First-principles data

## fluorinated α-phase Al2O3(0001) with 10.2 F per square nanometre, ligand transfer F* + AlCl(CH3)2 → CH3* + AlFCl(CH3), which hands CH3 to a top Al atom (originally bonded to 2 O and 2 F), 1.37 nm² cell
HSE06-D3(BJ)//r²SCAN+rVV10 results
remark: r2SCAN+rVV10 missed its lab check on barriers; a higher saddle may lie on the way; the starting site has a lower form
reaction barrier with respect to the adsorbed reactant: 0.73 eV
TS energy relative to separated reactants: -0.95 eV
E_a,rev (from the adsorbed products): 0.49 eV
overall barrier including desorption (largest rise from any state to a later one): 1.37 eV

## tetragonal (P42/nmc) Hf0.5Zr0.5O2 with Al on 3.12% of the cation sites and F on 1.56% of the anion sites, stress-free, one quasi-random Zr16Hf15AlO63F cell
GGA-PBEsol results
remark: the same calculation in r2SCAN+rVV10 missed its lab check
relative energy with respect to the ferroelectric Pca2_1 phase: 38.0 meV per formula unit

## reaction CHF2OCH3(g) → CH3OCF2(g) + H(g), parent molecule: difluoromethyl methyl ether
ωB97M-V//ωB97X-D3(BJ) results
remark: not checked against measurements
bond strength (BDE, 0 K): 4.40 eV

## the first transition state in the aqueous cleavage of the Si-O bond of Si(OSiH3)3-OSiH3 (a cluster model of SiO2) by water, 3 further explicit waters, in pure water, associative path; at this point: Si-O forms
B3LYP-D4/C-PCM results
length of the Si–O bond to the leaving group: 1.643 Å
magnitude of the unstable-mode frequency: 80 1/cm
d(Si–O) of the forming bond: 2.188 Å
bond angle between the attacking and departing groups: 80 deg

## orthorhombic Mo3CoB3 (molybdenum cobalt boride) in Cmcm, r2SCAN structure, axes a < b < c
HSE06 + Boltzmann transport with a constant relaxation time results
remark: the same calculation in r2SCAN missed its lab check on Hall coefficients for a constant mean free path; a component's sign depends on the scattering that is assumed
ordinary R_H (B ∥ a, B → 0, 295 K): 6.94 ×10⁻¹⁰ m³/C
normal Hall coefficient at 295 K (low field along b, negative for n-type conduction): -1.48 ×10⁻¹⁰ m³/C
low-field ordinary Hall coeff. (295 K, B ∥ c, n-type negative): -7.28 ×10⁻¹⁰ m³/C
low-field ordinary Hall constant at 295 K, averaged over field directions (positive if hole-like): -0.606 ×10⁻¹⁰ m³/C

## near-interfacial N-centered dangling bond (back-bond atoms: 2 Si) in a nitrided-SiO2-on-Si(001) structure, 1.9 Å into the amorphous SiO2 from interface 2, total charge -1, reaction: N-H → bare N + H in a nearby bond
r²SCAN + harmonic transition-state theory results
remark: one path at one site in one model; the products have a lower arrangement; only H's modes are counted; no tunnelling; not checked against measurements
ratio of reverse rate constants for H and D, k_r(H)/k_r(D), at 125 °C: 1.6
ratio of reverse rate constants for H and D, k_r(H)/k_r(D), at 400 °C: 1.5

## amorphous In-Ga-Zn-O (In:Ga:Zn = 10:1:1), 19 O atoms (those within 4 Å of the defect) at an O vacancy holding one H (charge -1; as H on metal; the missing O was bonded to 4 In; nearest metals In at 1.7 Å, In at 1.9 Å, In at 2.2 Å, In at 3.1 Å and In at 3.7 Å)
r2SCAN meta-GGA results
remark: not checked against measurements; a learned potential made the glass; it may ionize in a larger cell; metals trap two of the electrons, and in HSE06 such forms are almost never as stable as charge +1; without the cell's charged background, about 0.2 eV higher per unit of positive charge
mean O 1s ΔBE (initial state, same atoms, defective minus defect-free): -0.05 eV

## glassy InGaZnO4, In atom (bonded to 5 O; 3.72 Å from the defect) at interstitial H (charge -1; as H on metal; nearest metals Ga at 1.7 Å, Zn at 1.8 Å, Ga at 2.9 Å, Zn at 2.9 Å and Ga at 3.2 Å)
r2SCAN meta-GGA results
remark: such values missed their lab check, which had only other elements; a learned potential made the glass; usually not the lowest form at this charge
QCC C_Q for In-115: 195 MHz
quadrupolar asymmetry parameter η_Q: 0.55

## gas-phase dissociative ionization e⁻ + BHMe → BMe⁺ + H + 2 e⁻
CCSD(T)//ωB97X-D3(BJ) results
remark: not checked against measurements
thermochemical threshold at 0 K: 11.90 eV

## Ru(acetylacetonato)3 on (0001)-oriented Ru with predeposited Si at an areal density of 15.7 atoms/nm², 1.59 nm² cell, acac: acetylacetonate
r²SCAN+rVV10//rev-vdW-DF2 results
remark: the same calculation in rev-vdW-DF2 missed its lab check on clean surfaces; the search may have missed a lower arrangement of the layer; it binds differently on the clean surface
ΔΔE_ads vs. clean surface (positive = weaker binding): 2.72 eV

## one Au atom on free-standing monolayer h-BN with a single B vacancy, at 6% biaxial tension
HSE06+rVV10 on r²SCAN+rVV10 geometries results
remark: not checked against measurements; assumes that the spin changes freely; leaving the opening costs more
permeation barrier across the sheet, referenced to the landing site: 0.41 eV

## hydroxylated α-cristobalite SiO2(101) (single silanols, 4.9 OH/nm²), band of the O-H stretch of hydrogen-bonded OH bonded to Si (one mode per cell) at the reacting site after the step O-HfCl3* + N2H4 → O-HfCl2(NHNH2)* + HCl (earlier: HfCl4 binds at O-H and loses Cl as HCl), 1.6 nm² cell
rev-vdW-DF2 results
remark: the product may have lower forms
average bond length for the stretching mode: 0.999 Å

## tetragonal WSi2 (tungsten silicide) in I4/mmm, migration of the B interstitial, in the fastest direction, along [001], under 1 bar each of B2H6 and H2, as if the solution stayed dilute and no compound formed
r²SCAN+rVV10 + harmonic transition-state theory on rescaled r²SCAN geometries and vibrations results
remark: not checked against measurements
base-10 logarithm of the permeability in atoms per meter per second at 100 °C: -35.4
base-10 logarithm of the permeability in atoms per meter per second at 400 °C: -7.2
base-10 logarithm of the permeability in atoms per meter per second at 800 °C: 6.0

## silicon (100) surface (2×1) whose dimers each carry one hydrogen atom and one OH group, with all the groups on the same side of the row, Cl atom (in Cl3Hf; bonded to Hf; one of 3 alike) of the adsorbed product of the step O-H* + HfCl4 → O-HfCl3* + HCl, coverage 0.85 per nm²
r²SCAN ΔSCF on r²SCAN+rVV10 geometries results
remark: not checked against measurements; the product may have lower forms
Cl 2p3/2 core-level shift with respect to Hf-bound Cl in gaseous HfCl4: -2.54 eV
Cl 2p3/2 initial-state shift vs. Hf-bound Cl in HfCl4(g): -1.36 eV
final-state effect on the Cl 2p3/2 core-electron binding energy shift from Cl bonded to Hf in gaseous HfCl4: -1.18 eV

## bare Si0.5Ge0.5(100), with buckled dimers (p(2×2)), one impact of a neutral 25 eV Ar atom, incident along the normal, on a line that passes 0.68 Å from Ge 4.4 Å below the top and 1.25 Å from Si 5.8 Å below the top, slab at 0 K, depths below the host's highest atom, negative above it
r²SCAN molecular dynamics results
remark: one trajectory, not a mean
projectile KE after 1.2 fs: 25.04 eV
projectile KE after 7.1 fs: 25.00 eV
projectile KE after 13 fs: 24.74 eV
projectile KE after 19 fs: 23.90 eV
projectile KE after 25.1 fs: 22.28 eV
projectile KE after 31.5 fs: 20.53 eV

## bare Al(111), C atom (bonded to 2 H, C and Zn; one of 2 alike) of intact adsorbed ZnEt2, coverage 0.91 per nm²
RPBE ΔSCF on r²SCAN+rVV10 geometries results
remark: not checked against measurements; at best metastable, as a reacted form is lower
core-level C 1s binding-energy shift (relative to C bonded to 2 H, C and Zn in gaseous ZnEt2, after adding the adsorbate-free surface's work function): -2.23 eV

## perovskite modification of LaAlO3, (001) film at +2% biaxial strain, space group Imma, pseudocubic axes a ≤ b, single domain at 0 K and fixed strain
GGA-PBEsol results
remark: not checked against measurements
smallest eigenvalue of the static dielectric tensor: 24.7
intermediate principal static dielectric constant: 28.0
maximum principal static relative permittivity: 37.6

## wurtzite GaN, Mo_Ga defect
HSE06 hybrid DFT results
remark: less sure for a partly filled d or f shell; the host's gap may be too narrow
(2+/3+) thermodynamic transition level above the valence band edge: 0.86 eV
(2+/3+) thermodynamic transition level below the conduction band edge: 2.36 eV
(+/2+) thermodynamic transition level above the valence band edge: 1.26 eV
(+/2+) thermodynamic transition level below the conduction band edge: 1.95 eV

## tetragonal MoSi2 (molybdenum silicide) in I4/mmm, vanadium on the Si site
LAK + defect scattering theory results
remark: not checked against measurements; only the initial slope, as a whole at.% may add far less; may not be converged with the cell's size
Tr(Δρ_0)/(3c) (c → 0): 46.2 μΩ cm per at.%

## monoclinic (P21/c) Hf0.5Zr0.5O2 with Ti on 6.25% of the cation sites, clamped to the polar phase's (111) plane at +1% biaxial strain, in its own lowest orientation, one quasi-random Hf15Zr15Ti2O64 cell
r2SCAN meta-GGA results
remark: not checked against measurements
energy difference from the polar Pca2_1 film, E − E_film(Pca2_1): 17.0 meV per formula unit

## polar orthorhombic (Pca21) Hf0.5Zr0.5O2 with Ca on 3.12% of the cation sites and compensating vacancies on 1.56% of the O sites, (111) film at -2% biaxial strain, one quasi-random Zr16Hf15CaO63 cell, lowest unconstrained path found for polarization reversal in 32 formula units
HSE06 on r²SCAN+rVV10 geometries results
remark: not checked against measurements
polarisation switching barrier: 30.2 meV per formula unit

## gaseous Ir(Me-amd)2, name: bis(N,N'-dimethylacetamidinato)iridium
B2GP-PLYP-D3(BJ)//ωB97X-D3(BJ) results
remark: not checked against measurements; more diffuse functions might bind the anion more
adiabatic electron affinity E_ea: 0.26 eV
VDE (anion): 0.38 eV

## gas-phase DEA channel CHF2OCH3 + e⁻ → CH3OCHF⁻ (rearranged) + F, parent molecule: difluoromethyl methyl ether
CCSD(T)//ωB97X-D3(BJ) results
remark: not checked against measurements
thermochemical threshold at 0 K: 2.31 eV

## otherwise H-covered Ge(001)-2×1, reaction Si2H5* → SiH* + SiH4(g) (elimination from an adsorbed fragment; the group's SiH3 leaves with one of its own H atoms) at the two atoms of one dimer (Ge-Si2H5 and Ge-H), 2.56 nm² cell
transition-state theory on ωB97M-V//r²SCAN+rVV10 with a CCSD(T) cluster correction results
remark: not checked against measurements; the products lie above the transition state
log10 k (s⁻¹) for barrier crossing from the initial state of the path, 300 °C: -2.8
log10 k (s⁻¹) for barrier crossing from the initial state of the path, 400 °C: -0.4
log10 k (s⁻¹) for barrier crossing from the initial state of the path, 500 °C: 1.4

## amorphous In-Ga-Zn-O (In:Ga:Zn = 3:2:1), O atom (bonded to 2 In and 1 Ga; 3.30 Å from the defect) at an O vacancy (charge +2; the missing O was bonded to 3 In and 1 Ga; nearest metals In at 2.1 Å, In at 2.5 Å, In at 2.5 Å, Ga at 2.8 Å and Ga at 3.7 Å)
r2SCAN meta-GGA results
remark: not checked against measurements; a learned potential made the glass; without the cell's charged background, about 0.2 eV higher per unit of positive charge; with the core hole its sign may differ
initial-state oxygen 1s core-electron binding energy minus its mean value in the film without defects: 0.53 eV
defect-induced initial-state shift in the O 1s binding energy of the same atom: 0.08 eV

## gas-phase oxidative addition Ru(chd)(CO)2 + H2O → RuH(chd)(OH)(CO)2, chd: 1,3-cyclohexadiene
PW6B95-D3(BJ)//ωB97X-D3(BJ) (ωB97X-V for some structures) results
remark: the same calculation in ωB97M-V missed its lab check on transition metals' reaction enthalpies; a species has a lower, rearranged form
ΔH of reaction at 298 K: 11.8 kJ/mol

## MgF2(110), ligand transfer F* + SiCl2(CH3)2 → Cl* + SiFCl(CH3)2, which hands Cl to a top Mg atom (originally bonded to 5 F), 1.58 nm² cell
transition-state theory on ωB97M-V//r²SCAN+rVV10 results
remark: r2SCAN+rVV10 missed its lab check on barriers
base-10 logarithm of the forward rate per unoccupied site in s⁻¹, from the gas at 1 Torr, 150 °C: 1.0
base-10 logarithm of the forward rate per unoccupied site in s⁻¹, from the gas at 1 Torr, 250 °C: 0.9
base-10 logarithm of the forward rate per unoccupied site in s⁻¹, from the gas at 1 Torr, 350 °C: 0.8
base-10 logarithm of the forward rate constant in s⁻¹ at 150 °C, with the adsorbed state as the initial state: 1.3
base-10 logarithm of the forward rate constant in s⁻¹ at 250 °C, with the adsorbed state as the initial state: 3.4
base-10 logarithm of the forward rate constant in s⁻¹ at 350 °C, with the adsorbed state as the initial state: 4.7

## missing oxygen atom in amorphous Ga-Zn oxide with an Ga-to-Zn atomic ratio of 5:1, 174-atom sample no. 6
r2SCAN meta-GGA results
remark: a learned potential made the glass; not checked against measurements
arithmetic mean of the locally relaxed energies at all O sites, relative to the lowest-energy form found, at charge +2: 1.94 eV
σ_E over all O sites (q = +2, each only locally relaxed): 0.83 eV

## antipolar orthorhombic (Pbca) HfO2 with Be on 6.25% of the cation sites and compensating vacancies on 3.12% of the O sites, stress-free, one quasi-random Hf30Be2O62 cell
r2SCAN meta-GGA results
remark: not checked against measurements
smallest of the three pseudocubic lattice parameters: 5.024 Å
b_pc (a_pc ≤ b_pc ≤ c_pc): 5.079 Å
longest pseudocubic lattice parameter: 5.199 Å

## HNEt2 adsorbed on TiN(111), with a full layer of NH in the places of the next N, coverage 1.08 per nm², intact
r²SCAN+rVV10 results
remark: an idealized termination
adsorbate charge state from Bader charge analysis (net charge, electron gain negative): -0.01 e
ΔΦ_ads: 0.28 eV

## reaction NbOBr(g) → NbBr(g) + O(g)
B2GP-PLYP-D3(BJ)//ωB97X-D3(BJ) results
remark: not checked against measurements
bond strength (BDE, 0 K): 7.72 eV

## cubic Cu in Fm-3m, ledge along [001] on the (110)-oriented surface, unreconstructed, one layer high, from the vicinal (650) surface with terraces 13.9 Å wide, for the Cu atom with 9 neighbours within 3.03 Å
GGA-PBEsol results
outward displacement from the bulk position normal to the vicinal surface: -0.01 Å
mean signed deviation of bond lengths from their bulk values: -0.7 %
centre of the occupied d band (ε_d − E_F): -2.58 eV